First-principles data

Crystal, Case, Functional, Remark, Result
amorphous Al2O3 with 7.2 OH/nm², "reaction O-H* + MoO2(acac)2 → O-MoO2(acac)* + Hacac (MoO2(acac)2 = bis(acetylacetonato)dioxomolybdenum) at a full inhibitor layer of acetylacetone (enol) (bound by Hacac + OH* → C5H7O2* + H2O; 3.6 per nm²), 1.11 nm² slab cell, gas phase at 10 Pa", transition-state theory on optB88-vdW//r2SCAN+rVV10, not checked against measurements; crowded by its periodic images; one patch of a glass that a learned potential made; the slab has a lower form; with estimated vibrations, "log10 of the net rate per site in s⁻¹ at 150 °C, ignoring competing reactions -21.1; log10 of the net rate per site in s⁻¹ at 250 °C, ignoring competing reactions -18.0; log10 of the net rate per site in s⁻¹ at 350 °C, ignoring competing reactions -15.8"
clean (110) surface of molybdenum, "reaction MoF6 → MoF6* (between the inhibitors) at a full inhibitor layer of butanal (bound by butanal → C4H7O* + ½ H2; 5.9 per nm²), less one molecule per cell,, 1.54 nm² slab cell, gas phase at 10 Pa", transition-state theory on optB88-vdW//r2SCAN+rVV10, "not checked against measurements; from a constrained structure, not a true saddle; other bonds change too; the adsorbed precursor is ionized, so this holds only at about one per cell; the top may be a constrained point on the way into the layer; with estimated vibrations", "log10 of the net rate per site in s⁻¹ at 250 °C, ignoring competing reactions 4.2; log10 of the net rate per site in s⁻¹ at 400 °C, ignoring competing reactions 4.1; log10 of the net rate per site in s⁻¹ at 550 °C, ignoring competing reactions 3.1"
H-terminated Si0.5Ge0.5(100)-(2×1) (one H per dimer atom), "reaction Ge-H* + Si3H8 → Ge-SiH3* + SiH3(SiH3), 1.22 nm² slab cell, gas phase at 10 Pa", transition-state theory on ωB97M-V//r2SCAN+rVV10, r2SCAN+rVV10 missed its lab check on sticking probabilities; one random arrangement of the alloy; with estimated vibrations, "log10 of the net rate per site in s⁻¹ at 150 °C, ignoring competing reactions -23.9; log10 of the net rate per site in s⁻¹ at 250 °C, ignoring competing reactions -19.5; log10 of the net rate per site in s⁻¹ at 350 °C, ignoring competing reactions -16.4; log10 of the net rate per site in s⁻¹ at 450 °C, ignoring competing reactions -14.2"
clean (0001) surface of ruthenium, "reaction CCTBA → Co2(CO)5(C6H10)* + CO* (CCTBA = dicobalt hexacarbonyl tert-butylacetylene) at a full inhibitor layer of aniline (bound by aniline → C6H6N* + ½ H2; 1.9 per nm²), 1.57 nm² slab cell, gas phase at 10 Pa", transition-state theory on r2SCAN+rVV10, "not checked against measurements; from a constrained structure, not a true saddle; other bonds change too; the top may be a constrained point on the way into the layer; with estimated vibrations", "log10 of the net rate per site in s⁻¹ at 150 °C, ignoring competing reactions 4.1; log10 of the net rate per site in s⁻¹ at 250 °C, ignoring competing reactions 4.1; log10 of the net rate per site in s⁻¹ at 350 °C, ignoring competing reactions 4.0"
OH-covered wurtzite CoO(0001) (5.7 bridging OH/nm²) as a model for the native oxide on Co, "reaction Ru(tmm)(CO)3 → Ru(tmm)(CO)2* + CO (Ru(tmm)(CO)3 = tricarbonyl(trimethylenemethane)ruthenium) at a full inhibitor layer of butylphosphonic acid (bound by BuPO3H2 → PC4H10O3* + H*; 2.8 per nm²), less one molecule per cell,, 1.40 nm² slab cell, gas phase at 10 Pa", transition-state theory on r2SCAN+rVV10, "not checked against measurements; a product has no bond to the surface, and might desorb; an unconfirmed saddle; the separated products may be too high; with estimated vibrations", "log10 of the net rate per site in s⁻¹ at 150 °C, ignoring competing reactions -10.3; log10 of the net rate per site in s⁻¹ at 250 °C, ignoring competing reactions -8.4; log10 of the net rate per site in s⁻¹ at 350 °C, ignoring competing reactions -7.1"
bare C54-TiSi2(001), "reaction MoO2Cl2 → MoOCl2* + O* at a full inhibitor layer of ethanol (bound by EtOH → C2H5O* + H*; 5.1 per nm²), 1.57 nm² cell, gas at 10 Pa", transition-state theory on r2SCAN+rVV10, "not checked against measurements; from a constrained structure, not a true saddle; the inhibitors move aside, over an unknown barrier; the product can fall back, so it assumes a further step that takes 1 s; the slab has a lower form; the top may be a constrained point on the way into the layer; with estimated vibrations", "log10 of the net rate per site in s⁻¹ at 250 °C, ignoring competing reactions 0.2; log10 of the net rate per site in s⁻¹ at 400 °C, ignoring competing reactions -0.3"
"dried a-SiO2 with strained, exposed Si sites and 1.4 free OH/nm²", "reaction HfCl4 → HfCl3* + Cl*, 1.45 nm² slab cell, gas phase at 10 Pa", transition-state theory on HSE06-D3(BJ)//r2SCAN+rVV10, r2SCAN+rVV10 missed its lab check on sticking probabilities; one patch of a glass that a learned potential made; other bonds change too; the slab has a lower form; with estimated vibrations, "log10 of the net rate per site in s⁻¹ at 150 °C, ignoring competing reactions -2.9; log10 of the net rate per site in s⁻¹ at 250 °C, ignoring competing reactions 0.1; log10 of the net rate per site in s⁻¹ at 350 °C, ignoring competing reactions 1.4; log10 of the net rate per site in s⁻¹ at 450 °C, ignoring competing reactions 1.3"
"amorphous MoO3 with an OH density of 4.1 nm⁻², as a model of native Mo oxide", "reaction Ru(EtCp)2 → C14H17Ru* + H* (by C-H scission; Ru(EtCp)2 = bis(ethylcyclopentadienyl)ruthenium) at a full inhibitor layer of pyridine (bound by pyridine → C5H4N* + H*; 2.0 per nm²), less one molecule per cell,, 1.46 nm² slab cell, gas phase at 10 Pa", transition-state theory on r2SCAN+rVV10, "not checked against measurements; an unconfirmed saddle; its electronic state is in doubt; one patch of a glass that a learned potential made; the product can fall back, so it assumes a further step that takes 1 s; with estimated vibrations", "log10 of the net rate per site in s⁻¹ at 150 °C, ignoring competing reactions -19.8; log10 of the net rate per site in s⁻¹ at 250 °C, ignoring competing reactions -18.7; log10 of the net rate per site in s⁻¹ at 350 °C, ignoring competing reactions -17.9"